Relaxed structures from a DFT study of the reaction O-H* + ZnMe2 → O-ZnMe* + CH4 (first ligand exchange) on α-cristobalite SiO2(101) with 4.9 single silanols per nm²

They can include metastable forms, forms that only their symmetry keeps from distorting, and reference structures, such as a clean host or a free molecule. Many lattices were held, and may come from another functional. Learned potentials proposed many of the starting structures, and made any amorphous part.

A slab (1 C, 18 H, 64 O, 32 Si and 1 Zn atoms), relaxed in r2SCAN+rVV10 with the first 40 atoms held:
116
Lattice="12.8567 0 0 -2.0524 12.6918 0 0 0 25" pbc="T T F"
H 7.08 2.814 6
H 3.353 5.987 6
H -0.375 9.16 6
H 8.755 12.333 6
H 1.73 0.184 6.474
H 10.859 3.357 6.474
H 7.132 6.53 6.474
H 3.405 9.703 6.474
O 5.86 1.102 7.332
O 2.133 4.275 7.332
O 11.262 7.448 7.332
O 7.535 10.621 7.332
Si 6.589 2.542 7.355
Si 2.862 5.715 7.355
Si -0.866 8.888 7.355
Si 8.264 12.061 7.355
Si 2.254 0.295 7.843
O 9.267 0.518 7.774
Si 11.383 3.467 7.843
O 5.539 3.691 7.774
Si 7.656 6.64 7.843
O 1.812 6.864 7.774
Si 3.929 9.813 7.843
O 10.941 10.037 7.774
O 0 2.816 7.898
O 9.129 5.989 7.898
O 5.402 9.162 7.898
O 1.675 12.335 7.898
Si 5.232 0.017 8.345
O 2.383 1.84 8.29
Si 1.505 3.19 8.345
O 11.512 5.013 8.29
Si 10.634 6.363 8.345
O 7.785 8.186 8.29
Si 6.907 9.536 8.345
O 4.058 11.358 8.29
O 7.806 2.577 8.414
O 4.078 5.75 8.414
O 0.351 8.923 8.414
O 9.481 12.096 8.414
Si 9.106 1.72 8.851
O 10.409 2.675 8.867
Si 5.38 4.896 8.85
O 6.683 5.85 8.865
Si 1.65 8.065 8.856
O 2.954 9.019 8.864
Si 10.779 11.237 8.855
O -0.775 12.194 8.865
O 5.234 0.637 9.842
O 1.526 3.817 9.83
O 10.659 7.009 9.821
O 6.944 10.187 9.816
O 1.457 7.48 10.349
O 10.564 10.665 10.35
O 8.901 1.15 10.35
O 5.201 4.337 10.357
O 0.055 2.149 11.24
O 9.21 5.333 11.225
O 5.443 8.532 11.196
Si 6.25 9.936 11.242
Si 4.557 0.401 11.289
Si 0.843 3.565 11.265
Si 9.984 6.758 11.258
O 1.701 11.696 11.288
O 3.584 1.647 11.641
O -0.174 4.776 11.594
O 8.952 7.955 11.59
O 5.235 11.153 11.556
Si 9.378 1.355 11.884
Si 5.678 4.579 11.886
Si 1.919 7.708 11.888
Si 11.056 10.846 11.886
O 10.844 0.729 12.12
O 3.397 7.095 12.134
O -0.343 10.211 12.096
O 7.138 3.954 12.16
O 9.501 2.917 12.272
O 5.795 6.145 12.261
O 2.033 9.266 12.262
O -1.688 12.414 12.278
O 5.722 0.405 12.431
Si 12.391 1.1 12.371
O 1.994 3.576 12.404
Si 8.694 4.311 12.38
O 11.141 6.777 12.389
Si 4.934 7.51 12.354
O 7.394 9.942 12.384
Si 1.187 10.644 12.443
Si -0.397 5.906 12.738
Si 8.718 9.078 12.739
Si 5.02 12.245 12.729
O 8.317 0.577 12.83
Si 3.363 2.796 12.762
O 4.613 3.816 12.837
O 0.878 6.893 12.83
O 9.987 10.072 12.831
O -0.262 1.797 13.835
O 8.939 5.007 13.835
O 5.161 8.241 13.8
O 1.371 11.259 13.889
H 6.069 8.208 14.137
O 8.352 8.348 14.15
O 4.75 11.481 14.147
O 3.12 2.117 14.224
H 9.854 4.98 14.155
O -0.756 5.175 14.152
H 4.862 10.519 14.156
H 0.585 1.63 14.266
H -0.387 4.296 14.298
H 8.715 7.467 14.3
H 3.805 2.212 14.894
Zn 2.438 12.325 14.864
H 5.88 1.579 15.627
C 5.277 0.819 16.136
H 5.956 0.257 16.781
H 4.547 1.318 16.781

A slab (1 C, 18 H, 64 O, 32 Si and 1 Zn atoms), relaxed in r2SCAN+rVV10 with the first 40 atoms held:
116
Lattice="12.8567 0 0 -2.0524 12.6918 0 0 0 25" pbc="T T F"
H 7.08 2.814 6
H 3.353 5.987 6
H -0.375 9.16 6
H 8.755 12.333 6
H 1.73 0.184 6.474
H 10.859 3.357 6.474
H 7.132 6.53 6.474
H 3.405 9.703 6.474
O 5.86 1.102 7.332
O 2.133 4.275 7.332
O 11.262 7.448 7.332
O 7.535 10.621 7.332
Si 6.589 2.542 7.355
Si 2.862 5.715 7.355
Si -0.866 8.888 7.355
Si 8.264 12.061 7.355
Si 2.254 0.294 7.843
O 9.266 0.518 7.774
Si 11.383 3.467 7.843
O 5.539 3.691 7.774
Si 7.656 6.64 7.843
O 1.812 6.864 7.774
Si 3.929 9.813 7.843
O 10.942 10.037 7.774
O 0 2.816 7.898
O 9.129 5.989 7.898
O 5.402 9.162 7.898
O 1.675 12.335 7.898
Si 5.232 0.017 8.345
O 2.383 1.84 8.29
Si 1.505 3.19 8.345
O 11.512 5.013 8.29
Si 10.634 6.363 8.345
O 7.785 8.186 8.29
Si 6.907 9.536 8.345
O 4.058 11.358 8.29
O 7.806 2.577 8.414
O 4.078 5.75 8.414
O 0.351 8.923 8.414
O 9.48 12.096 8.414
Si 9.107 1.721 8.85
O 10.409 2.676 8.866
Si 5.377 4.891 8.855
O 6.68 5.848 8.866
Si 1.651 8.067 8.857
O 2.956 9.018 8.865
Si 10.78 11.238 8.854
O -0.775 12.194 8.866
O 5.267 0.656 9.821
O 1.529 3.831 9.826
O 10.654 7.007 9.823
O 6.91 10.167 9.832
O 5.184 4.305 10.349
O 8.921 1.15 10.351
O 1.452 7.517 10.365
O 10.572 10.669 10.352
Si 4.56 0.403 11.245
O 0.056 2.174 11.232
O 9.154 5.365 11.222
O 1.725 11.681 11.21
Si 0.851 3.587 11.264
Si 9.962 6.77 11.255
O 5.448 8.529 11.281
Si 6.241 9.941 11.28
O 3.544 1.623 11.542
O -0.162 4.802 11.591
O 8.955 7.99 11.58
O 5.239 11.166 11.614
Si 9.394 1.387 11.882
Si 5.637 4.515 11.891
Si 1.905 7.729 11.909
Si 11.058 10.875 11.886
O -0.331 10.261 12.115
O 10.855 0.768 12.157
O 9.508 2.955 12.246
O 7.115 3.921 12.154
O 3.372 7.106 12.16
O 5.741 6.084 12.255
O 2.024 9.286 12.321
O -1.685 12.443 12.264
O 5.715 0.446 12.383
Si 12.407 1.136 12.379
O 2.001 3.588 12.405
Si 8.659 4.323 12.37
O 11.113 6.771 12.392
Si 4.922 7.468 12.4
O 7.405 9.97 12.406
Si 1.206 10.692 12.407
Si 3.323 2.706 12.729
Si -0.412 5.918 12.741
Si 8.73 9.099 12.742
Si 5.004 12.318 12.726
O 8.327 0.615 12.828
O 4.587 3.714 12.831
O 0.844 6.931 12.84
O 9.999 10.096 12.837
O -0.208 1.827 13.838
O 8.9 5.015 13.828
O 1.472 11.426 13.806
O 5.15 8.106 13.88
H 3.257 0.969 14.13
O 3.006 1.906 14.113
H 0.702 1.781 14.166
H 9.812 4.974 14.155
O -0.764 5.183 14.153
H 6.066 8.11 14.194
O 8.384 8.361 14.154
O 4.689 11.64 14.19
H -0.392 4.304 14.3
H 8.744 7.477 14.294
H 5.367 11.073 14.574
Zn 2.622 10.776 15.068
H 4.034 9.129 16.269
C 3.406 9.961 16.6
H 4.027 10.681 17.139
H 2.653 9.571 17.287

A slab (1 C, 18 H, 64 O, 32 Si and 1 Zn atoms), relaxed in r2SCAN+rVV10 with the first 40 atoms held:
116
Lattice="12.8567 0 0 -2.0524 12.6918 0 0 0 25" pbc="T T F"
H 7.08 2.814 6
H 3.353 5.987 6
H -0.375 9.16 6
H 8.755 12.333 6
H 1.73 0.184 6.474
H 10.859 3.357 6.474
H 7.132 6.53 6.474
H 3.405 9.703 6.474
O 5.86 1.102 7.332
O 2.133 4.275 7.332
O 11.262 7.448 7.332
O 7.535 10.621 7.332
Si 6.589 2.542 7.355
Si 2.862 5.715 7.355
Si -0.866 8.888 7.355
Si 8.264 12.061 7.355
Si 2.254 0.294 7.843
O 9.266 0.518 7.774
Si 11.383 3.467 7.843
O 5.539 3.691 7.774
Si 7.656 6.64 7.843
O 1.812 6.864 7.774
Si 3.929 9.813 7.843
O 10.942 10.037 7.774
O 0 2.816 7.898
O 9.129 5.989 7.898
O 5.402 9.162 7.898
O 1.675 12.335 7.898
Si 5.232 0.017 8.345
O 2.383 1.84 8.29
Si 1.505 3.19 8.345
O 11.512 5.013 8.29
Si 10.634 6.363 8.345
O 7.785 8.186 8.29
Si 6.907 9.536 8.345
O 4.058 11.358 8.29
O 7.806 2.577 8.414
O 4.078 5.75 8.414
O 0.351 8.923 8.414
O 9.48 12.096 8.414
Si 9.106 1.719 8.853
O 10.409 2.674 8.867
Si 5.38 4.896 8.85
O 6.682 5.85 8.866
Si 1.65 8.065 8.856
O 2.955 9.019 8.865
Si 10.778 11.237 8.855
O -0.775 12.194 8.866
O 5.234 0.637 9.842
O 1.527 3.819 9.83
O 10.659 7.01 9.821
O 6.945 10.188 9.816
O 1.456 7.477 10.348
O 10.563 10.664 10.349
O 8.903 1.15 10.352
O 5.2 4.339 10.358
O 0.058 2.149 11.239
O 9.211 5.334 11.227
O 5.443 8.534 11.195
Si 6.25 9.938 11.242
Si 4.556 0.405 11.289
Si 0.844 3.566 11.264
Si 9.984 6.76 11.258
O 1.701 11.7 11.292
O 3.586 1.652 11.639
O -0.174 4.777 11.593
O 8.953 7.956 11.591
O 5.235 11.155 11.556
Si 9.379 1.355 11.887
Si 5.678 4.582 11.886
Si 1.92 7.708 11.886
Si 11.056 10.846 11.885
O 10.846 0.733 12.126
O 3.398 7.095 12.131
O -0.342 10.21 12.093
O 7.138 3.956 12.16
O 9.5 2.918 12.275
O 5.797 6.148 12.261
O 2.034 9.266 12.255
O -1.686 12.414 12.275
O 5.725 0.411 12.429
Si 12.395 1.101 12.371
O 1.995 3.58 12.403
Si 8.693 4.312 12.381
O 11.143 6.779 12.388
Si 4.935 7.512 12.354
O 7.394 9.943 12.384
Si 1.187 10.643 12.442
Si -0.396 5.907 12.737
Si 8.718 9.079 12.739
Si 5.019 12.246 12.728
O 8.318 0.575 12.832
Si 3.363 2.799 12.761
O 4.612 3.82 12.838
O 0.88 6.894 12.829
O 9.987 10.074 12.831
O -0.253 1.797 13.834
O 8.938 5.009 13.836
O 5.159 8.244 13.799
O 1.369 11.25 13.892
H 6.067 8.209 14.138
O 4.738 11.481 14.144
O 3.115 2.123 14.224
H 9.853 4.981 14.157
O -0.757 5.177 14.151
O 8.353 8.35 14.151
H 4.861 10.519 14.153
H 0.603 1.643 14.253
H -0.387 4.298 14.299
H 8.714 7.467 14.3
H 3.801 2.213 14.894
Zn 2.438 12.312 14.869
H 5.866 1.571 15.651
C 5.271 0.799 16.152
H 5.959 0.235 16.787
H 4.54 1.282 16.807
